Calculated properties

- GaBi₂SbTe₆, freestanding sheet: AM05 (remark: doubtful: the cell and its end members may not have kept one structure) E_mix (reference: Bi₃SbTe₆ and Ga₃SbTe₆ sheets of the same type) 30.96 meV atom⁻¹